Relaxed structures from a DFT study of interstitial O at the 30° Shockley partial in C (Fd-3m)

They can include metastable forms and reference structures, such as a clean host or a free molecule. Learned potentials proposed many of the starting structures, and made any amorphous part.

The defect in the dipole's cell (C576O), relaxed in r2SCAN:
577
Lattice="13.4648 -12.3769 0.6472 12.7765 12.3769 -0.4994 0 0 10.0687" pbc="T T T"
C 7.859 5.919 -0.178
C 10.812 3.85 -0.057
C 16.613 4.388 -0.07
C 12.258 5.907 -0.055
C 16.607 5.917 -0.083
C 9.334 6.424 -0.113
C 18.051 6.437 -0.125
C 9.353 7.969 -0.097
C 9.4 1.782 -0.023
C 13.767 1.801 0.015
C 10.845 2.309 -0.016
C 15.2 2.323 -0.005
C 15.174 3.863 -0.039
C 12.265 4.366 -0.044
C 13.711 6.421 -0.05
C 13.723 7.96 -0.037
C 10.829 8.478 -0.049
C 15.173 8.472 -0.045
C 10.88 10.02 -0.005
C 15.199 10.011 -0.011
C 12.347 10.541 0.024
C 8.116 -0.293 0.134
C 12.392 -0.263 0.087
C 9.507 0.237 0.077
C 13.821 0.256 0.069
C 8.142 -1.855 0.207
C 18.386 -4.352 0.309
C 6.736 -3.941 0.313
C 6.736 -2.455 0.303
C 5.279 -4.426 0.375
C 19.865 -3.818 0.381
C 19.881 -2.228 0.364
C 3.855 -1.858 0.466
O 20.56 0.078 0.472
C 21.503 -1.856 0.573
C 3.89 -0.28 0.557
C 2.511 0.252 0.619
C 21.791 -0.34 0.696
C 2.633 1.817 0.738
C 25.902 -0.266 0.755
C 24.493 0.258 0.778
C 4.132 2.319 0.802
C 4.163 3.866 0.862
C 21.638 2.367 1.001
C 21.672 3.902 1.009
C 5.645 4.361 0.976
C 7.123 6.447 1.044
C 8.607 3.843 1.138
C 18.774 4.427 1.123
C 18.775 5.94 1.112
C 6.028 -0.436 1.201
C 7.183 1.746 1.154
C 20.137 2 1.19
C 8.637 2.295 1.187
C 17.353 2.354 1.219
C 12.999 3.854 1.227
C 17.338 3.888 1.181
C 10.07 4.363 1.179
C 14.444 4.372 1.218
C 10.065 5.908 1.167
C 14.436 5.909 1.206
C 11.529 6.421 1.198
C 15.883 6.425 1.188
C 11.545 7.963 1.214
C 15.89 7.956 1.195
C 13.007 8.477 1.231
C 14.562 -0.255 1.338
C 11.653 0.25 1.336
C 15.983 0.272 1.318
C 11.589 1.794 1.269
C 15.931 1.817 1.259
C 13.03 2.313 1.262
C 13.046 10.02 1.272
C 14.501 10.537 1.276
C 11.759 -10.548 1.375
C 13.212 -10.029 1.38
C 13.241 -8.486 1.426
C 14.704 -7.974 1.444
C 13.233 -3.861 1.442
C 13.197 -2.32 1.41
C 10.286 -1.817 1.419
C 14.638 -1.8 1.403
C 10.225 -0.273 1.362
C 18.735 -0.155 1.39
C 7.347 0.203 1.351
C 10.345 -7.967 1.469
C 10.35 -6.432 1.48
C 14.713 -6.429 1.464
C 11.799 -5.917 1.46
C 16.178 -5.916 1.496
C 11.787 -4.378 1.452
C 16.169 -4.367 1.487
C 8.886 -3.884 1.497
C 17.633 -3.841 1.528
C 8.861 -2.346 1.465
C 17.599 -2.289 1.483
C 19.061 -1.717 1.524
C 19.12 -6.448 1.619
C 7.453 -5.935 1.563
C 7.45 -4.416 1.558
C 6.011 -1.908 1.55
C 19.958 0.58 1.565
C 20.601 -4.363 1.686
C 4.558 -3.914 1.658
C 4.575 -2.391 1.671
C 22.095 -3.89 1.802
C 4.741 0.215 1.792
C 22.149 -2.359 1.853
C 23.638 -1.836 1.914
C 1.793 -0.271 1.86
C 0.377 0.257 1.893
C 23.755 -0.265 2.023
C 22.362 0.262 2.049
C 4.867 1.767 2.057
C 22.38 1.841 2.181
C 6.386 2.249 2.302
C 6.385 3.825 2.285
C 20.95 4.428 2.299
C 7.858 5.919 2.34
C 19.459 2.515 2.42
C 19.479 3.977 2.387
C 7.858 4.355 2.356
C 16.607 5.92 2.436
C 9.332 6.425 2.408
C 18.052 6.439 2.395
C 9.348 7.972 2.425
C 9.392 1.781 2.497
C 13.768 1.801 2.534
C 18.05 1.879 2.499
C 10.842 2.306 2.503
C 15.2 2.324 2.516
C 10.81 3.849 2.461
C 15.174 3.864 2.48
C 12.265 4.366 2.474
C 16.613 4.39 2.451
C 12.257 5.907 2.463
C 13.712 6.422 2.468
C 13.725 7.962 2.48
C 10.823 8.481 2.473
C 15.178 8.474 2.472
C 10.867 10.025 2.52
C 15.211 10.015 2.505
C 12.336 10.542 2.546
C 13.918 -10.551 2.625
C 12.398 -0.262 2.605
C 16.673 -0.237 2.624
C 9.467 0.239 2.608
C 13.826 0.257 2.588
C 18.03 0.304 2.594
C 11.044 -10.023 2.66
C 15.389 -10.035 2.651
C 11.067 -8.482 2.704
C 15.425 -8.491 2.703
C 12.519 -7.97 2.695
C 12.526 -6.429 2.713
C 13.981 -5.916 2.718
C 9.617 -4.388 2.743
C 13.969 -4.374 2.711
C 11.055 -3.867 2.711
C 15.422 -3.857 2.724
C 11.024 -2.327 2.679
C 15.382 -2.316 2.688
C 8.119 -1.836 2.728
C 12.457 -1.806 2.657
C 16.823 -1.785 2.699
C 8.024 -0.301 2.662
C 16.9 -7.986 2.753
C 8.181 -6.435 2.798
C 16.912 -6.434 2.773
C 9.626 -5.92 2.753
C 18.384 -5.921 2.84
C 18.382 -4.356 2.824
C 6.717 -3.898 2.835
C 6.703 -2.354 2.825
C 5.276 -4.416 2.895
C 19.858 -3.827 2.891
C 19.859 -2.254 2.871
C 3.89 -1.858 2.981
C 21.395 -1.783 3.085
C 3.995 -0.3 3.062
C 2.558 0.246 3.118
C 20.228 0.444 3.164
C 2.644 1.812 3.249
C 25.876 -0.265 3.281
C 21.558 -0.228 3.264
C 24.454 0.262 3.31
C 4.137 2.311 3.314
C 4.165 3.863 3.376
C 21.669 2.391 3.49
C 21.682 3.913 3.52
C 5.645 4.36 3.492
C 20.235 1.919 3.563
C 18.774 5.946 3.645
C 7.122 6.448 3.56
C 7.161 1.738 3.681
C 8.63 2.289 3.707
C 8.603 3.84 3.656
C 12.999 3.854 3.744
C 17.336 3.893 3.711
C 10.069 4.361 3.696
C 14.444 4.372 3.737
C 18.773 4.437 3.659
C 10.063 5.907 3.683
C 14.436 5.909 3.724
C 11.529 6.42 3.714
C 15.882 6.425 3.706
C 11.544 7.964 3.729
C 15.889 7.955 3.714
C 13.007 8.477 3.747
C 18.934 -0.199 3.785
C 11.656 0.25 3.846
C 11.59 1.794 3.785
C 15.926 1.818 3.789
C 13.03 2.313 3.78
C 17.348 2.358 3.75
C 13.046 10.02 3.785
C 14.503 10.537 3.787
C 11.744 -10.546 3.895
C 13.205 -10.029 3.898
C 13.238 -8.486 3.943
C 13.195 -2.32 3.929
C 10.288 -1.817 3.931
C 14.634 -1.801 3.925
C 10.231 -0.272 3.87
C 14.554 -0.256 3.873
C 7.271 0.201 3.936
C 15.969 0.268 3.856
C 10.349 -7.961 3.984
C 14.702 -7.974 3.961
C 10.353 -6.429 3.997
C 14.712 -6.429 3.982
C 11.8 -5.915 3.977
C 16.177 -5.916 4.013
C 11.787 -4.378 3.97
C 16.168 -4.368 4.004
C 8.887 -3.883 4.009
C 13.232 -3.861 3.96
C 17.634 -3.843 4.044
C 8.863 -2.346 3.977
C 17.601 -2.292 3.998
C 19.073 -1.738 4.022
C 19.119 -6.449 4.135
C 7.453 -5.933 4.075
C 7.451 -4.415 4.066
C 20.595 -4.36 4.202
C 4.554 -3.917 4.181
C 4.566 -2.398 4.207
C 5.986 -1.905 4.16
C 22.078 -3.868 4.312
C 22.107 -2.314 4.365
C 23.605 -1.819 4.429
C 1.802 -0.272 4.362
C 4.663 0.221 4.374
C 0.382 0.257 4.395
C 5.973 -0.433 4.523
C 23.69 -0.255 4.55
C 22.245 0.294 4.6
C 4.846 1.777 4.585
C 22.351 1.85 4.707
C 6.379 2.26 4.822
C 6.382 3.829 4.803
C 20.958 4.414 4.813
C 19.527 2.356 4.895
C 19.514 3.902 4.881
C 7.857 4.356 4.873
C 7.857 5.92 4.856
C 9.33 6.428 4.92
C 18.051 6.441 4.915
C 9.344 7.98 4.935
C 9.4 1.782 5.011
C 18.106 1.838 4.99
C 10.845 2.308 5.019
C 15.198 2.324 5.035
C 10.812 3.849 4.978
C 15.173 3.864 4.999
C 12.265 4.366 4.991
C 16.611 4.391 4.97
C 12.257 5.906 4.979
C 16.606 5.92 4.956
C 13.711 6.421 4.985
C 13.723 7.96 4.996
C 10.822 8.483 4.983
C 15.173 8.472 4.989
C 10.863 10.027 5.028
C 15.2 10.011 5.022
C 13.919 -10.552 5.137
C 12.39 -0.263 5.125
C 16.755 -0.242 5.108
C 9.506 0.237 5.112
C 13.818 0.256 5.109
C 18.2 0.301 5.058
C 13.766 1.801 5.054
C 12.338 10.543 5.055
C 11.034 -10.024 5.182
C 15.391 -10.036 5.165
C 11.063 -8.482 5.222
C 15.426 -8.492 5.218
C 12.518 -7.97 5.213
C 12.526 -6.429 5.23
C 13.982 -5.915 5.235
C 13.97 -4.373 5.228
C 11.054 -3.867 5.229
C 15.425 -3.856 5.241
C 11.021 -2.327 5.197
C 15.388 -2.313 5.204
C 8.142 -1.854 5.241
C 12.454 -1.807 5.176
C 16.84 -1.785 5.211
C 8.116 -0.293 5.168
C 16.901 -7.988 5.269
C 8.18 -6.437 5.315
C 16.912 -6.435 5.29
C 9.625 -5.921 5.27
C 9.614 -4.388 5.261
C 18.381 -4.358 5.342
C 6.736 -3.94 5.349
C 6.736 -2.454 5.338
C 18.383 -5.922 5.357
C 5.279 -4.423 5.413
C 19.855 -3.827 5.411
C 19.853 -2.25 5.394
C 3.856 -1.858 5.499
C 21.379 -1.772 5.626
C 3.891 -0.28 5.589
C 2.513 0.252 5.649
C 25.887 -0.266 5.781
C 24.465 0.262 5.811
C 2.633 1.817 5.771
C 4.132 2.319 5.835
C 21.504 -0.221 5.88
C 4.162 3.866 5.896
C 21.665 2.385 6.026
C 21.681 3.908 6.044
C 5.644 4.361 6.011
C 18.78 5.934 6.148
C 7.123 6.447 6.077
C 6.028 -0.436 6.235
C 7.183 1.746 6.189
C 20.226 1.906 6.161
C 8.637 2.295 6.221
C 8.607 3.843 6.172
C 17.346 3.882 6.215
C 10.07 4.362 6.211
C 18.784 4.415 6.156
C 10.065 5.908 6.197
C 14.436 5.909 6.241
C 11.529 6.42 6.229
C 15.883 6.426 6.223
C 11.546 7.963 6.243
C 15.89 7.957 6.229
C 11.588 1.794 6.304
C 15.941 1.813 6.293
C 13.029 2.313 6.297
C 17.369 2.344 6.251
C 12.999 3.854 6.262
C 14.444 4.372 6.254
C 13.008 8.477 6.262
C 13.048 10.02 6.3
C 14.503 10.537 6.305
C 11.751 -10.546 6.408
C 13.209 -10.029 6.412
C 13.198 -2.319 6.445
C 14.64 -1.8 6.439
C 10.224 -0.273 6.397
C 14.571 -0.257 6.374
C 18.888 -0.204 6.36
C 7.347 0.203 6.386
C 11.652 0.25 6.372
C 16.001 0.268 6.352
C 13.24 -8.486 6.46
C 10.349 -7.963 6.504
C 14.703 -7.974 6.478
C 10.353 -6.43 6.515
C 14.713 -6.43 6.499
C 11.8 -5.915 6.494
C 16.178 -5.917 6.531
C 11.787 -4.377 6.487
C 16.168 -4.369 6.522
C 8.886 -3.884 6.532
C 13.233 -3.861 6.477
C 8.861 -2.346 6.5
C 17.6 -2.298 6.518
C 10.286 -1.817 6.454
C 19.058 -1.747 6.548
C 20.215 0.432 6.503
C 7.455 -5.937 6.598
C 7.451 -4.417 6.593
C 17.632 -3.846 6.562
C 6.011 -1.908 6.585
C 19.119 -6.449 6.653
C 20.599 -4.363 6.718
C 4.558 -3.912 6.693
C 4.575 -2.39 6.706
C 22.085 -3.875 6.824
C 4.741 0.215 6.825
C 22.121 -2.33 6.878
C 23.627 -1.827 6.939
C 1.798 -0.271 6.885
C 0.386 0.257 6.915
C 23.757 -0.262 7.047
C 22.369 0.268 7.107
C 4.867 1.767 7.091
C 22.392 1.847 7.223
C 6.386 2.249 7.337
C 6.385 3.825 7.319
C 20.958 4.418 7.332
C 19.503 2.448 7.414
C 19.499 3.936 7.4
C 7.858 4.355 7.39
C 7.859 5.919 7.373
C 9.333 6.423 7.435
C 18.055 6.435 7.427
C 9.352 7.968 7.447
C 9.391 1.781 7.531
C 18.091 1.851 7.509
C 10.842 2.306 7.537
C 15.206 2.322 7.546
C 10.81 3.849 7.495
C 15.177 3.862 7.512
C 12.264 4.366 7.508
C 16.617 4.385 7.482
C 12.257 5.907 7.496
C 16.609 5.917 7.469
C 13.712 6.422 7.501
C 13.725 7.962 7.513
C 10.829 8.477 7.498
C 15.178 8.475 7.505
C 10.88 10.017 7.54
C 15.212 10.016 7.537
C 12.4 -0.262 7.638
C 16.723 -0.241 7.633
C 9.466 0.239 7.642
C 13.83 0.256 7.62
C 18.118 0.289 7.58
C 13.771 1.8 7.567
C 12.348 10.54 7.569
C 13.921 -10.551 7.655
C 11.052 -10.02 7.698
C 15.391 -10.034 7.684
C 11.071 -8.48 7.74
C 15.426 -8.491 7.737
C 12.521 -7.968 7.73
C 12.528 -6.428 7.748
C 13.971 -4.373 7.745
C 11.056 -3.867 7.746
C 11.024 -2.327 7.714
C 15.388 -2.315 7.722
C 12.458 -1.807 7.692
C 16.835 -1.786 7.73
C 8.024 -0.301 7.696
C 16.901 -7.986 7.788
C 8.183 -6.44 7.833
C 16.913 -6.434 7.808
C 9.627 -5.922 7.788
C 13.983 -5.915 7.752
C 9.617 -4.39 7.778
C 15.425 -3.856 7.759
C 8.119 -1.836 7.763
C 18.384 -5.921 7.875
C 5.277 -4.417 7.928
C 18.384 -4.357 7.86
C 6.717 -3.899 7.869
C 19.863 -3.829 7.928
C 6.703 -2.354 7.859
C 19.869 -2.261 7.911
C 3.89 -1.857 8.014
C 21.418 -1.794 8.131
C 3.996 -0.3 8.095
C 2.56 0.247 8.15
C 20.286 0.421 8.21
C 25.906 -0.266 8.295
C 21.622 -0.244 8.324
C 24.507 0.259 8.318
C 2.645 1.812 8.283
C 4.137 2.311 8.348
C 4.166 3.863 8.411
C 21.681 2.379 8.529
C 5.646 4.36 8.527
C 20.258 1.892 8.593
C 21.686 3.905 8.56
C 7.124 6.448 8.596
C 7.161 1.738 8.716
C 8.63 2.289 8.741
C 8.603 3.84 8.691
C 17.342 3.884 8.734
C 10.069 4.361 8.729
C 18.779 4.419 8.678
C 10.065 5.907 8.716
C 18.778 5.936 8.669
C 11.53 6.42 8.747
C 15.882 6.424 8.739
C 15.889 7.954 8.747
C 18.961 -0.202 8.805
C 11.591 1.794 8.818
C 15.936 1.814 8.811
C 13.031 2.313 8.812
C 17.361 2.347 8.768
C 13 3.854 8.777
C 14.445 4.371 8.769
C 14.436 5.908 8.757
C 11.547 7.962 8.761
C 13.01 8.477 8.78
C 13.051 10.02 8.816
C 14.506 10.537 8.821
C 11.761 -10.547 8.926
C 13.212 -10.026 8.932
C 10.232 -0.272 8.904
C 14.564 -0.256 8.895
C 11.657 0.25 8.879
C 15.987 0.268 8.872
C 13.241 -8.485 8.978
C 10.351 -7.963 9.021
C 14.704 -7.972 8.996
C 10.354 -6.43 9.032
C 14.714 -6.428 9.016
C 11.8 -5.915 9.012
C 16.179 -5.915 9.048
C 11.787 -4.377 9.004
C 16.171 -4.366 9.039
C 8.887 -3.885 9.043
C 13.233 -3.861 8.995
C 8.862 -2.347 9.011
C 13.197 -2.32 8.963
C 17.61 -2.289 9.034
C 10.288 -1.817 8.965
C 14.638 -1.8 8.956
C 7.271 0.201 8.97
C 7.455 -5.938 9.107
C 7.451 -4.418 9.099
C 17.638 -3.84 9.079
C 19.088 -1.733 9.058
C 19.12 -6.448 9.17
C 20.602 -4.36 9.237
C 4.554 -3.917 9.214
C 4.565 -2.398 9.241
C 5.985 -1.905 9.195
C 22.099 -3.892 9.334
C 22.157 -2.366 9.383
C 23.653 -1.839 9.446
C 1.807 -0.271 9.397
C 4.662 0.221 9.409
C 0.393 0.257 9.427
C 23.801 -0.268 9.536
C 5.972 -0.433 9.558
C 22.429 0.249 9.571
C 4.846 1.777 9.62
C 22.372 1.824 9.741
C 6.382 3.829 9.838
C 20.955 4.41 9.846
C 6.378 2.26 9.857
C 19.506 2.373 9.937
C 19.506 3.906 9.909
C 7.858 4.356 9.908
C 18.091 1.845 10.019
C 16.741 -0.237 10.132
C 18.164 0.313 10.09
C 13.925 -10.551 10.171
C 11.042 -10.025 10.22
C 15.394 -10.035 10.199
C 12.52 -7.97 10.249
C 11.021 -2.327 10.231
C 15.389 -2.312 10.237
C 12.455 -1.807 10.209
C 16.84 -1.781 10.242
C 11.066 -8.484 10.258
C 15.428 -8.491 10.253
C 16.902 -7.987 10.304
C 8.179 -6.439 10.349
C 12.527 -6.429 10.265
C 16.914 -6.433 10.324
C 9.625 -5.922 10.305
C 13.983 -5.915 10.27
C 9.614 -4.389 10.295
C 13.971 -4.373 10.262
C 11.054 -3.867 10.263
C 15.426 -3.855 10.275
C 18.386 -5.919 10.392
